Simulation summary

1. In3BN4 (space group No. 215): DFT-LDA cell volume per atom 12 Å³/atom